Relaxed structures from a DFT study of Ca on Ga's site at the perfect basal screw dislocation in GaN (P63mc)

They can include metastable forms and reference structures, such as a clean host or a free molecule. Learned potentials proposed many of the starting structures, and made any amorphous part.

The defect in the perfect supercell (CaGa287N288, net moment 1 μB), relaxed in r2SCAN:
576
Lattice="16.5425 -15.5511 0 16.5425 15.5511 0 0 0 12.7345" pbc="T T T"
N 18.382 -13.416 0.001
Ga 14.704 -12.963 -0.001
N 14.704 -11.007 0
N 20.241 -10.977 0
Ga 12.866 -10.371 0
Ga 18.382 -10.389 0
N 12.865 -8.417 0
N 18.381 -8.421 0
N 23.895 -8.417 0
Ga 9.191 -7.781 0
Ga 14.702 -7.774 0
Ga 20.217 -7.783 0
N 9.193 -5.828 0
N 14.704 -5.822 0
N 20.218 -5.826 0
N 25.732 -5.827 0
Ga 7.355 -5.19 0
Ga 12.867 -5.187 0
Ga 18.38 -5.189 0
Ga 23.894 -5.187 0
N 7.357 -3.237 0
N 12.868 -3.234 0
N 18.38 -3.235 0
N 23.891 -3.234 0
N 29.4 -3.237 0
Ga 3.744 -2.622 0
Ga 9.196 -2.597 0
Ga 14.707 -2.597 0
Ga 20.217 -2.597 0
Ga 25.728 -2.597 0
N 3.965 -0.732 -0.001
N 9.208 -0.645 0
N 14.708 -0.643 0
N 20.217 -0.643 0
N 25.725 -0.644 0
N 31.243 -0.646 -0.001
Ca 1.834 -0.109 0.005
Ga 7.368 -0.009 0
Ga 12.872 -0.005 0
Ga 18.38 -0.005 0
Ga 23.889 -0.005 0
Ga 29.4 -0.005 -0.001
N 7.358 1.947 0
N 12.869 1.948 0
N 18.38 1.948 0
N 23.892 1.949 0
N 29.405 1.948 -0.001
Ga 3.679 2.616 0
Ga 9.194 2.587 0
Ga 14.706 2.587 0
Ga 20.217 2.586 0
Ga 25.729 2.587 0
N 9.193 4.54 0
N 14.706 4.541 0
N 20.218 4.539 0
N 25.732 4.54 0
Ga 7.354 5.181 0
Ga 12.866 5.176 0
Ga 18.381 5.178 0
Ga 23.895 5.176 0
N 12.864 7.128 0
N 18.381 7.132 0
N 23.897 7.128 0
Ga 9.19 7.771 0
Ga 14.701 7.761 0
Ga 20.216 7.774 0
N 14.696 9.709 0
N 20.216 9.732 0
Ga 12.861 10.36 0
Ga 18.381 10.389 0
N 18.382 12.378 0.001
Ga 14.697 12.947 -0.001
N 15.617 -13.6 1.596
Ga 17.461 -12.931 1.59
N 11.945 -11.009 1.591
N 17.45 -10.975 1.61
Ga 15.617 -10.36 1.595
Ga 21.145 -10.36 1.594
N 10.109 -8.419 1.592
N 15.618 -8.408 1.592
N 21.141 -8.408 1.596
Ga 11.947 -7.78 1.592
Ga 17.462 -7.783 1.59
Ga 22.977 -7.776 1.592
N 6.441 -5.835 1.592
N 11.949 -5.826 1.592
N 17.461 -5.826 1.592
N 22.976 -5.824 1.592
Ga 10.111 -5.189 1.592
Ga 15.624 -5.188 1.592
Ga 21.137 -5.188 1.591
Ga 26.649 -5.189 1.592
N 4.615 -3.262 1.613
N 10.114 -3.236 1.592
N 15.624 -3.234 1.592
N 21.136 -3.234 1.591
N 26.646 -3.236 1.592
Ga 6.447 -2.597 1.599
Ga 11.951 -2.596 1.592
Ga 17.462 -2.597 1.591
Ga 22.972 -2.597 1.591
Ga 28.483 -2.598 1.592
N 6.495 -0.647 1.619
N 11.956 -0.643 1.592
N 17.462 -0.643 1.591
N 22.971 -0.643 1.591
N 28.478 -0.644 1.591
Ga 4.659 -0.005 1.605
Ga 10.119 -0.005 1.593
Ga 15.626 -0.005 1.591
Ga 21.134 -0.005 1.591
Ga 26.642 -0.004 1.59
Ga 32.111 -0.002 1.632
N 10.114 1.948 1.592
N 15.625 1.949 1.591
N 21.136 1.948 1.591
N 26.647 1.949 1.591
N 4.606 1.951 1.594
Ga 6.441 2.59 1.593
Ga 11.95 2.587 1.592
Ga 17.462 2.586 1.591
Ga 22.973 2.587 1.591
Ga 28.486 2.589 1.591
N 6.44 4.544 1.594
N 11.949 4.539 1.592
N 17.462 4.539 1.591
N 22.975 4.54 1.592
Ga 10.111 5.179 1.591
Ga 15.625 5.178 1.592
Ga 21.137 5.178 1.591
Ga 26.651 5.179 1.591
N 10.109 7.132 1.592
N 15.625 7.132 1.593
N 21.138 7.131 1.59
Ga 11.946 7.769 1.592
Ga 17.463 7.773 1.589
Ga 22.979 7.765 1.592
N 11.944 9.722 1.592
N 17.462 9.732 1.589
Ga 15.611 10.344 1.592
Ga 21.145 10.346 1.601
N 15.594 12.287 1.595
Ga 17.428 12.914 1.646
N 17.305 14.809 1.858
N 18.382 -13.598 3.188
Ga 14.698 -12.959 3.186
N 14.698 -11.007 3.186
N 20.219 -11.006 3.183
Ga 12.862 -10.37 3.185
Ga 18.381 -10.359 3.189
N 12.865 -8.417 3.184
N 18.383 -8.407 3.187
N 23.896 -8.417 3.184
Ga 9.191 -7.781 3.184
Ga 14.703 -7.776 3.185
Ga 20.22 -7.773 3.185
N 9.194 -5.829 3.184
N 14.704 -5.823 3.185
N 20.219 -5.821 3.184
N 25.731 -5.827 3.184
Ga 7.357 -5.192 3.185
Ga 12.867 -5.188 3.184
Ga 18.38 -5.188 3.183
Ga 23.893 -5.188 3.184
N 7.364 -3.24 3.189
N 12.869 -3.234 3.184
N 18.38 -3.234 3.183
N 23.891 -3.234 3.184
N 29.396 -3.24 3.187
Ga 3.682 -2.603 3.186
Ga 9.2 -2.598 3.186
Ga 14.707 -2.596 3.183
Ga 20.217 -2.597 3.183
Ga 25.727 -2.597 3.184
N 3.681 -0.644 3.183
N 9.215 -0.645 3.192
N 14.709 -0.643 3.183
N 20.217 -0.643 3.183
N 25.725 -0.643 3.183
N 31.19 -0.648 3.218
Ga 1.837 0.003 3.235
Ga 7.384 0.001 3.201
Ga 12.872 -0.005 3.184
Ga 18.38 -0.005 3.183
Ga 23.888 -0.005 3.183
Ga 29.372 0 3.194
N 12.869 1.948 3.184
N 18.38 1.948 3.183
N 23.891 1.948 3.183
N 7.362 1.953 3.188
N 29.399 1.952 3.186
Ga 3.679 2.59 3.18
Ga 9.198 2.59 3.185
Ga 14.707 2.587 3.183
Ga 20.217 2.587 3.183
Ga 25.729 2.588 3.183
N 9.195 4.543 3.185
N 14.705 4.54 3.183
N 20.218 4.54 3.183
N 25.731 4.54 3.183
Ga 7.356 5.181 3.185
Ga 12.867 5.177 3.183
Ga 18.38 5.177 3.183
Ga 23.894 5.177 3.184
N 12.865 7.13 3.184
N 18.379 7.131 3.182
N 23.896 7.13 3.185
Ga 9.19 7.771 3.184
Ga 14.703 7.764 3.186
Ga 20.221 7.761 3.186
N 14.699 9.716 3.189
N 20.224 9.709 3.189
Ga 18.387 10.342 3.192
Ga 12.861 10.359 3.185
N 18.393 12.287 3.207
Ga 14.689 12.951 3.189
N 15.622 -13.603 4.775
Ga 17.46 -12.956 4.776
N 11.943 -11.009 4.777
N 17.46 -11.005 4.778
Ga 15.622 -10.369 4.776
Ga 21.139 -10.369 4.774
N 10.109 -8.419 4.776
N 15.623 -8.416 4.775
N 21.139 -8.416 4.776
Ga 11.947 -7.78 4.776
Ga 17.461 -7.775 4.776
Ga 22.976 -7.779 4.776
N 6.436 -5.83 4.776
N 11.949 -5.827 4.776
N 17.461 -5.823 4.776
N 22.974 -5.826 4.775
Ga 10.112 -5.189 4.776
Ga 15.624 -5.186 4.776
Ga 21.137 -5.186 4.776
Ga 26.648 -5.19 4.776
N 4.602 -3.237 4.779
N 10.117 -3.237 4.777
N 15.625 -3.233 4.775
N 21.135 -3.233 4.775
N 26.644 -3.237 4.776
Ga 6.441 -2.598 4.777
Ga 11.953 -2.597 4.776
Ga 17.462 -2.596 4.775
Ga 22.972 -2.596 4.775
Ga 28.48 -2.598 4.778
N 0.91 -0.65 4.818
N 6.444 -0.644 4.778
N 11.959 -0.644 4.778
N 17.463 -0.643 4.775
N 22.97 -0.643 4.774
N 28.465 -0.645 4.784
Ga 4.607 -0.003 4.775
Ga 10.124 -0.003 4.781
Ga 15.627 -0.005 4.775
Ga 21.133 -0.005 4.774
Ga 26.634 -0.004 4.778
Ga 32.155 -0.006 4.78
N 4.6 1.95 4.775
N 10.116 1.95 4.777
N 15.625 1.948 4.775
N 21.135 1.948 4.774
N 26.645 1.949 4.776
Ga 6.438 2.59 4.776
Ga 11.952 2.588 4.776
Ga 17.462 2.586 4.775
Ga 22.973 2.586 4.775
Ga 28.483 2.59 4.777
N 6.435 4.543 4.776
N 11.95 4.54 4.776
N 17.462 4.539 4.775
N 22.975 4.539 4.775
Ga 10.112 5.18 4.776
Ga 15.624 5.175 4.776
Ga 21.138 5.175 4.776
Ga 26.649 5.18 4.776
N 10.11 7.132 4.776
N 15.623 7.128 4.777
N 21.14 7.126 4.777
Ga 11.947 7.769 4.776
Ga 17.46 7.763 4.777
Ga 22.977 7.768 4.776
N 11.944 9.722 4.777
N 17.458 9.714 4.779
Ga 15.622 10.359 4.776
Ga 21.141 10.36 4.777
N 15.622 12.313 4.775
Ga 17.462 12.948 4.783
N 18.385 -13.595 6.367
Ga 14.701 -12.964 6.367
N 14.702 -11.01 6.367
N 20.22 -11.006 6.367
Ga 12.865 -10.371 6.367
Ga 18.381 -10.368 6.367
N 12.866 -8.418 6.367
N 18.381 -8.415 6.367
N 23.895 -8.417 6.367
Ga 9.19 -7.781 6.367
Ga 14.704 -7.778 6.367
Ga 20.219 -7.778 6.367
N 9.193 -5.828 6.367
N 14.705 -5.825 6.367
N 20.218 -5.825 6.367
N 25.73 -5.827 6.367
Ga 7.356 -5.19 6.367
Ga 12.868 -5.188 6.367
Ga 18.38 -5.186 6.367
Ga 23.892 -5.189 6.367
N 7.359 -3.237 6.367
N 12.871 -3.236 6.367
N 18.38 -3.233 6.367
N 23.888 -3.236 6.367
N 29.404 -3.237 6.367
Ga 3.681 -2.598 6.368
Ga 9.197 -2.597 6.367
Ga 14.708 -2.596 6.367
Ga 20.217 -2.595 6.367
Ga 25.724 -2.598 6.367
N 3.685 -0.643 6.367
N 9.2 -0.643 6.367
N 14.712 -0.643 6.367
N 20.217 -0.642 6.367
N 25.716 -0.645 6.367
N 31.231 -0.646 6.367
Ga 1.855 0.009 6.368
Ga 7.361 -0.003 6.367
Ga 12.876 -0.004 6.367
Ga 18.38 -0.005 6.367
Ga 23.883 -0.004 6.367
Ga 29.395 -0.004 6.367
N 12.871 1.949 6.367
N 18.38 1.948 6.367
N 23.889 1.948 6.367
N 29.404 1.949 6.367
N 7.358 1.95 6.367
Ga 3.682 2.593 6.367
Ga 9.195 2.589 6.367
Ga 14.708 2.586 6.367
Ga 20.218 2.585 6.367
Ga 25.726 2.589 6.367
N 9.192 4.542 6.367
N 14.706 4.538 6.367
N 20.219 4.537 6.367
N 25.73 4.541 6.367
Ga 7.354 5.181 6.367
Ga 12.868 5.178 6.367
Ga 18.381 5.175 6.367
Ga 23.893 5.178 6.367
N 12.866 7.131 6.367
N 18.382 7.127 6.367
N 23.895 7.131 6.367
Ga 9.19 7.771 6.367
Ga 14.704 7.769 6.367
Ga 20.22 7.766 6.367
N 14.702 9.723 6.367
N 20.221 9.719 6.367
Ga 12.863 10.361 6.367
Ga 18.383 10.355 6.368
N 18.386 12.307 6.368
Ga 14.699 12.952 6.367
N 0.91 -0.65 7.917
N 28.465 -0.645 7.949
N 15.622 -13.604 7.958
Ga 17.46 -12.956 7.959
N 11.943 -11.009 7.957
N 17.46 -11.005 7.956
Ga 15.622 -10.369 7.958
Ga 21.139 -10.369 7.96
N 10.109 -8.419 7.958
N 15.623 -8.416 7.959
N 21.139 -8.416 7.958
Ga 11.947 -7.78 7.958
Ga 17.461 -7.775 7.958
Ga 22.976 -7.779 7.959
N 6.436 -5.83 7.958
N 11.949 -5.827 7.958
N 17.461 -5.823 7.958
N 22.974 -5.826 7.959
Ga 10.112 -5.189 7.958
Ga 15.624 -5.186 7.958
Ga 21.137 -5.186 7.958
Ga 26.648 -5.19 7.958
N 4.602 -3.237 7.956
N 10.117 -3.237 7.957
N 15.625 -3.233 7.959
N 21.135 -3.233 7.959
N 26.644 -3.237 7.957
Ga 6.441 -2.598 7.958
Ga 11.953 -2.597 7.958
Ga 17.462 -2.596 7.959
Ga 22.972 -2.596 7.959
Ga 28.48 -2.598 7.957
N 6.444 -0.644 7.956
N 11.959 -0.644 7.957
N 17.463 -0.643 7.959
N 22.97 -0.643 7.96
Ga 4.607 -0.003 7.96
Ga 10.124 -0.003 7.954
Ga 15.627 -0.005 7.96
Ga 21.134 -0.005 7.96
Ga 26.634 -0.004 7.955
Ga 32.156 -0.007 7.954
N 4.6 1.95 7.959
N 10.116 1.95 7.957
N 15.625 1.948 7.959
N 21.135 1.948 7.96
N 26.645 1.949 7.957
Ga 6.438 2.59 7.959
Ga 11.952 2.588 7.958
Ga 17.462 2.586 7.959
Ga 22.973 2.586 7.959
Ga 28.483 2.59 7.957
N 6.435 4.543 7.958
N 11.95 4.54 7.958
N 17.462 4.539 7.96
N 22.975 4.539 7.959
Ga 10.112 5.18 7.958
Ga 15.624 5.175 7.959
Ga 21.138 5.175 7.958
Ga 26.649 5.18 7.958
N 10.11 7.132 7.958
N 15.623 7.128 7.958
N 21.14 7.127 7.957
Ga 11.947 7.769 7.959
Ga 17.46 7.763 7.958
Ga 22.977 7.768 7.959
N 11.944 9.722 7.957
N 17.459 9.714 7.956
Ga 15.622 10.359 7.959
Ga 21.141 10.36 7.958
N 15.622 12.313 7.959
Ga 17.462 12.949 7.953
N 18.382 -13.598 9.546
Ga 14.698 -12.96 9.548
N 14.698 -11.007 9.548
Ga 12.863 -10.371 9.549
Ga 18.381 -10.359 9.546
N 18.383 -8.407 9.547
Ga 14.703 -7.776 9.55
Ga 20.22 -7.774 9.549
N 14.704 -5.823 9.55
Ga 7.357 -5.192 9.549
N 7.364 -3.24 9.546
N 29.396 -3.24 9.547
Ga 3.681 -2.602 9.549
Ga 9.199 -2.598 9.548
N 9.215 -0.645 9.543
N 31.19 -0.648 9.516
Ga 1.836 0.001 9.503
Ga 7.384 0.001 9.533
Ga 29.373 0 9.539
N 7.362 1.953 9.546
N 29.399 1.952 9.548
Ga 9.198 2.59 9.549
N 9.195 4.543 9.55
Ga 7.356 5.181 9.55
N 23.896 7.13 9.55
Ga 14.703 7.764 9.549
Ga 20.221 7.761 9.549
N 14.699 9.716 9.546
N 20.223 9.709 9.546
Ga 18.387 10.344 9.543
Ga 12.861 10.359 9.549
N 18.393 12.287 9.529
Ga 14.689 12.952 9.546
N 20.22 -11.006 9.551
N 12.865 -8.417 9.55
N 23.896 -8.417 9.55
Ga 9.191 -7.781 9.55
N 9.194 -5.829 9.55
N 20.219 -5.821 9.55
N 25.731 -5.827 9.55
Ga 12.867 -5.188 9.551
Ga 18.38 -5.188 9.551
Ga 23.893 -5.188 9.55
N 12.869 -3.235 9.551
N 18.38 -3.234 9.551
N 23.891 -3.234 9.55
Ga 14.707 -2.596 9.551
Ga 20.217 -2.597 9.551
Ga 25.727 -2.597 9.55
N 3.681 -0.644 9.551
N 14.709 -0.643 9.551
N 20.217 -0.643 9.551
N 25.725 -0.643 9.551
Ga 12.872 -0.005 9.55
Ga 18.38 -0.005 9.552
Ga 23.888 -0.005 9.551
N 12.869 1.948 9.55
N 18.38 1.948 9.551
N 23.891 1.948 9.551
Ga 3.679 2.59 9.554
Ga 14.707 2.587 9.551
Ga 20.217 2.587 9.551
Ga 25.729 2.588 9.551
N 14.705 4.54 9.551
N 20.218 4.54 9.552
N 25.731 4.54 9.551
Ga 12.867 5.177 9.551
Ga 18.38 5.178 9.552
Ga 23.894 5.177 9.55
N 12.865 7.13 9.551
N 18.379 7.131 9.552
Ga 9.19 7.771 9.55
N 17.311 14.812 10.885
N 15.617 -13.6 11.137
Ga 17.461 -12.932 11.144
N 11.945 -11.009 11.143
N 17.45 -10.976 11.124
Ga 15.617 -10.36 11.139
Ga 21.145 -10.36 11.14
N 10.109 -8.419 11.142
N 15.618 -8.408 11.142
N 21.141 -8.408 11.139
Ga 11.947 -7.78 11.142
Ga 17.462 -7.783 11.145
Ga 22.977 -7.776 11.142
N 6.441 -5.835 11.142
N 11.949 -5.826 11.142
N 17.461 -5.826 11.143
N 22.976 -5.824 11.143
Ga 10.111 -5.189 11.142
Ga 15.624 -5.188 11.142
Ga 21.137 -5.188 11.143
Ga 26.649 -5.189 11.142
N 4.614 -3.262 11.122
N 10.114 -3.236 11.142
N 15.624 -3.234 11.143
N 21.136 -3.234 11.143
N 26.646 -3.236 11.142
Ga 6.447 -2.597 11.136
Ga 11.951 -2.596 11.143
Ga 17.462 -2.597 11.143
Ga 22.972 -2.597 11.143
Ga 28.483 -2.598 11.141
N 6.495 -0.647 11.116
N 11.956 -0.643 11.142
N 17.462 -0.643 11.143
N 22.971 -0.643 11.143
N 28.478 -0.644 11.142
Ga 4.659 -0.005 11.128
Ga 10.119 -0.005 11.141
Ga 15.626 -0.005 11.143
Ga 21.134 -0.005 11.143
Ga 26.642 -0.004 11.143
Ga 32.115 -0.004 11.1
N 10.114 1.948 11.142
N 15.625 1.948 11.143
N 21.136 1.948 11.143
N 26.647 1.949 11.142
N 4.606 1.951 11.14
Ga 6.441 2.59 11.141
Ga 11.95 2.586 11.142
Ga 17.462 2.586 11.143
Ga 22.973 2.587 11.143
Ga 28.486 2.589 11.143
N 6.44 4.544 11.14
N 11.949 4.539 11.142
N 17.462 4.539 11.143
N 22.975 4.54 11.143
Ga 10.111 5.179 11.143
Ga 15.625 5.178 11.142
Ga 21.137 5.178 11.144
Ga 26.651 5.179 11.143
N 10.109 7.132 11.143
N 15.625 7.132 11.142
N 21.138 7.132 11.145
Ga 11.946 7.769 11.143
Ga 17.463 7.773 11.145
Ga 22.979 7.765 11.143
N 11.944 9.722 11.142
N 17.463 9.732 11.146
Ga 15.611 10.344 11.142
Ga 21.145 10.346 11.134
N 15.595 12.288 11.139
Ga 17.428 12.919 11.09
